Computed values

DFT-PBEsol gives Si at the Ru(0001)/TiN(111) coincidence interface with Ti-terminated TiN (1.01 nm² of interface per solute atom, surface cell ratio 16:13, relative rotation 13.9°, residual TiN strain 0.3% / 0.3%) (remark: the same calculation in r2SCAN missed its lab check; an idealized interface, with no sites tried inside the TiN; the conductor would break within itself first) a Rice-Wang ΔW$_{sep}$ per solute, solute retained on the cleaved TiN surface (< 0 embrittling) of 0.74 eV.

DFT-PBEsol gives interstitial H at the Σ11 (113)[1-10] symmetric tilt grain boundary in L12 Al3Sc (one solute atom per 1.11 nm²) (remark: not checked against measurements) a Rice-Wang change in work of separation per solute atom, solute left in its as-cleaved position (negative if embrittling) of -0.23 eV.

DFT-PBEsol predicts that Sn at the Σ7 (21-30)[0001] symmetric tilt grain boundary in hcp Ru (one solute atom per 0.61 nm²) (remark: only its sign in r2SCAN was checked against measurements; the host has moments that may be an artifact) has a free-surface minus interface segregation energy per solute atom (Rice-Wang, negative = embrittling), with the most stable site on either fracture surface of -1.53 eV.

DFT (r2SCAN) gives Al at the Σ5 (001) twist grain boundary in fcc Cu (one solute atom per 0.64 nm²) (remark: only its sign was checked against measurements) a free-surface minus interface segregation energy per solute atom (Rice-Wang, negative = embrittling), with the most stable site on either fracture surface of 0.02 eV and a ΔW$_{sep}$ (solute at its lowest-energy fracture-surface site) of 0.01 J m-2.